compound; symmetry; system; method; remark; result
the reaction Ni(CH2CHCH2)(Cp)* → Ni(CH2CHCH2)* + (Cp)* on Ni-terminated δ-Ni2Si(100) (axes b < a < c) precovered with 13.4 Si per nm²; -; 1.05 nm² cell; RPBE//rev-vdW-DF2; "DFT didn't follow the whole path; it binds differently on the clean surface"; TS energy shift, covered minus clean surface, gas-referenced 0.68 eV
reaction H2* + Cl* → HCl* + H* on Al-terminated RuAl(100) precovered with 5.6 Cl per nm²; -; surface cell area 1.07 nm²; rev-vdW-DF2; "this method missed its lab check on clean surfaces' barriers; an adsorbed state may be short-lived; the search may have missed a lower arrangement of the layer"; reverse activation energy relative to the separately adsorbed products 0.58 eV
ZnO; -; Ag–N complex (Ag_Zn–N_O), net charge +2, S = 1 spin state, roughly Cs-symmetric; DD-PBE0 on HSE06 geometries; "such values missed their lab check; not corrected for spin contamination"; "axial ZFS D_SS from the spin-spin interaction alone 29125 MHz; absolute value of the rhombic ZFS parameter E (spin-spin part) 411 MHz"
adsorbed O2 on β-Si3N4(0001) with surface Si–H and NH densities of 6.0 and 6.0 nm⁻²; -; coverage 0.67 per nm², reacted: O2H (with H from the surface, on Si); ωB97M-V//r²SCAN+rVV10; "not checked against measurements; other products may be lower"; reactive adsorption energy from the gas (negative if exothermic) -2.65 eV
aqueous Si–H bond cleavage in SiH3-H by H2O with the assistance of NH3; -; 3 additional explicit H₂O, etchant at 1 mol L⁻¹, associative reaction path; r²SCAN-D4/SMD//B3LYP-D4; "this method missed its lab check; rough, as its top isn't a saddle"; "overall free-energy barrier ΔG‡ (25 °C, largest climb from the reactants or any earlier minimum) 83.9 kJ mol⁻¹; base-10 logarithm of the per-bond Eyring rate in s⁻¹ at 25 °C and an etchant concentration of 1 mol L⁻¹ -1.9"
the gas-phase protolysis HfCl4 + (CH3)3CNH2 → Hf((CH3)3CNH)Cl3 + HCl; -; -; ωB97X-D3(BJ); -; "ΔS of reaction at 1 bar and 298 K -10.3 J/(mol K); ΔZPE of reaction -13.9 kJ mol⁻¹"
GaAs; -; interstitial Fe (Fe_i), charge +1, spin 3/2, about C3v symmetry, nucleus: Ga with 4 As at 2.45 to 2.47 Å, 4.74 Å from the atom with the most spin, mean of 3 alike; HSE06; the isotropic part lacks core polarization; "A_iso(⁶⁹Ga) 5.55 MHz; Ga-69 dipolar hyperfine constant A_dip (A∥ = A_iso + 2A_dip) 0.42 MHz"
bare (100)-oriented TiN surface; -; one impact of a neutral 25 eV H atom, 0° (normal) incidence, 1.08 Å from N at the surface top and 1.12 Å from Ti 0.2 Å below the top, 0 K, depth below the topmost host atom, negative for positions above it; r²SCAN molecular dynamics; "the total energy wasn't well conserved; one trajectory, not a mean; leaves out the loss to the electrons, which may be larger"; "rise in potential energy 0.1 fs into the simulation -0.49 eV; rise in potential energy 1 fs into the simulation -0.84 eV; rise in potential energy 1.9 fs into the simulation -0.90 eV; rise in potential energy 2.8 fs into the simulation 0.42 eV; rise in potential energy 3.8 fs into the simulation 4.01 eV; rise in potential energy 4.8 fs into the simulation 2.01 eV"
Si on Cu's site in amorphous Cu50Zr50; -; mean over sites; PBEsol on r²SCAN geometries; "the same calculation in r2SCAN missed its lab check; a learned potential made the glass; only 1 site gave a value; sites were chosen for an easy hop of the host's atom"; Q − Q_self for the vacancy hop, with Cu as the self-diffusing atom (barrier difference less binding) 0.06 eV
a single Hf adatom on Pd(111); -; -; PBEsol; -; "nearest-neighbour distance to Pd at the saddle point for the most facile hop 2.34 angstrom; h_TS of the easiest hop (zero at the clean surface's outermost atom) 1.68 angstrom; net Bader charge at the saddle point of the lowest-energy hopping path 1.37 e; absolute Hirshfeld spin moment of the adatom at the saddle point of the easiest hop 0.00 μ_B"
gaseous BCl2(hfac); -; name: dichloro(hexafluoroacetylacetonato)borane; binary-encounter-Bethe (BEB) theory on G0W0 levels//ωB97X-D3(BJ); not checked against measurements; "total electron ionization cross section at 100 eV 25.0 Å²; total electron ionization cross section at 200 eV 21.6 Å²; total electron ionization cross section at 500 eV 13.7 Å²; total electron ionization cross section at 1000 eV 8.54 Å²"
one S atom on free-standing monolayer h-BN with a single B vacancy whose 3 rim atoms are replaced by O; -; at the penetration transition state; HSE06-D3(BJ) on r²SCAN+rVV10 geometries; bonds of the sheet break open; calculated HOMO–LUMO gap at the Γ point in a periodic sheet of 71 atoms 4.08 eV
α-cristobalite SiO2(101) slab bearing 4.9 single silanols (≡Si-OH) per square nanometer of surface; -; band of the O-H stretch of weakly hydrogen-bonded OH bonded to Hf and Si (one mode per cell) at the reacting site after the step O-HfI3* + NH3 → O-HfI2(NH2)* + HI (earlier: HfI4 binds at O-H and loses I as HI), cell area 1.6 nm²; PBEsol; "not checked against measurements; another conformer than in r2SCAN+rVV10; the product may have lower forms; rough, from few k-points"; per-cell infrared absorption intensity summed over x and y in the surface plane 150 km/mol
antipolar orthorhombic (Pbca) ZrO2 with Mg on 6.25% of the cation sites and W on 6.25% of the cation sites; -; stress-free, one quasi-random Zr28Mg2W2O64 cell; LDA; not checked against measurements; energy relative to the polar orthorhombic Pca2_1 phase -8.4 meV per formula unit
NiGe; Pnma; MnP-type structure, axes b < a < c, in shear on (010) along [100], other stresses relaxed; r2SCAN; -; "separation of the nickel–germanium neighbours most extended by the load when sheared to 17.5% strain 2.753 angstrom; separation of the nickel–germanium neighbours most extended by the load when sheared to 18.6% strain 2.793 angstrom; separation of the nickel–germanium neighbours most extended by the load when sheared to 21% strain 2.884 angstrom"
gaseous Mg(tBu)2; -; name: bis(tert-butyl)magnesium; binary-encounter-Bethe (BEB) theory on G0W0 levels//ωB97X-D3(BJ); not checked against measurements; electron energy at the ionization cross section maximum 68 eV